Computed values

Formula; Symmetry; System; Method; Result
stannite Cu₂ZnSnS₄; -; +2.25% [110] uniaxial strain, lateral dimensions fixed; MACE-MPA-0+D3(BJ) (machine-learned potential); "energy relative to the unstrained cell 3.771 meV/atom; uniaxial stress, positive in tension 2.681 GPa"
titanium molybdenum sulfide TiMo₂S₆; Cm, monoclinic; (100) in-plane biaxial strain of -1%; r2SCAN+D3(BJ); "energy relative to the unstrained cell 1.700 meV/atom; mean in-plane stress, positive in tension -1.427 GPa"
CSi₅; C222, orthorhombic; (010) in-plane biaxial strain of +3%; PET-OMat-S (machine-learned potential); "energy relative to the unstrained cell 14.91 meV/atom; mean in-plane stress, positive in tension 4.676 GPa"
Chevrel-phase Mo₃S₄; -; -0.75% [11̄00] uniaxial strain; PBEsol; "energy relative to the unstrained cell 0.282 meV/atom; uniaxial stress, positive in tension -0.577 GPa"
C9H5N; P-1; +1.5% biaxial strain in the (010) plane; r2SCAN+rVV10; "energy relative to the unstrained cell 0.651 meV/atom; mean in-plane stress, positive in tension 0.636 GPa"
MgPb₃S₂SeTe; I4mm, tetragonal; +1.6% [110] uniaxial strain, lateral dimensions fixed; CHGNet 0.3.0 (machine-learned potential); "energy relative to the unstrained cell 0.828 meV/atom; uniaxial stress, positive in tension 0.570 GPa"
ordered InTe₀.₅Se₀.₂₅S₀.₂₅; R3m, rhombohedral; biaxially strained by +2.25% in the (0001) plane, cell otherwise fixed; rVV10; "energy relative to the unstrained cell 7.269 meV/atom; mean in-plane stress, positive in tension 1.498 GPa"
Ti₃Ru₃IrPt₂Sn₃; Imm2, orthorhombic; +1.5% [100] uniaxial strain; PBEsol; "energy relative to the unstrained cell 1.604 meV/atom; uniaxial stress, positive in tension 2.265 GPa"
aluminum niobium oxide AlNbO₄; P2₁2₁2, orthorhombic; (100) in-plane biaxial strain of -1%; optPBE-vdW; "energy relative to the unstrained cell 2.374 meV/atom; mean in-plane stress, positive in tension -3.400 GPa"
In₂BSbAs₂; Imm2, orthorhombic; +0.5% [100] uniaxial strain; PET-MAD-S 1.6 (machine-learned potential); "energy relative to the unstrained cell 0.036 meV/atom; uniaxial stress, positive in tension 0.160 GPa"
Hf₆CrSn₂ intermetallic; P6̄2m, hexagonal; (101̄0) in-plane biaxial strain of +1.2%; MACE-MPA-0 (machine-learned potential); "energy relative to the unstrained cell 2.865 meV/atom; mean in-plane stress, positive in tension 1.813 GPa"
cobalt boride CoB; I4₁/amd, tetragonal; (001) in-plane biaxial strain of +0.5%; PBEsol; "energy relative to the unstrained cell 0.629 meV/atom; mean in-plane stress, positive in tension 2.505 GPa"
Sn₄Ge₅Si₅; R3m, rhombohedral; (0001) in-plane biaxial strain of -1%; r2SCAN; "energy relative to the unstrained cell 2.605 meV/atom; mean in-plane stress, positive in tension -1.594 GPa"
C₆H₅I₂N; P2₁2₁2₁, orthorhombic; (010) in-plane biaxial strain of -1%; rVV10; "energy relative to the unstrained cell 0.154 meV/atom; mean in-plane stress, positive in tension -0.151 GPa"
sodium cadmium fluoride NaCdF₃; R3c, rhombohedral; -1% [112̄0] uniaxial strain; SevenNet-l3i5 (machine-learned potential); "energy relative to the unstrained cell 0.244 meV/atom; uniaxial stress, positive in tension -0.518 GPa"
HfZr₂S₂Te₄; Cm, monoclinic; biaxially strained by +2.4% in the (001) plane, cell otherwise fixed; r2SCAN+D3(BJ); "energy relative to the unstrained cell 10.39 meV/atom; mean in-plane stress, positive in tension 2.489 GPa"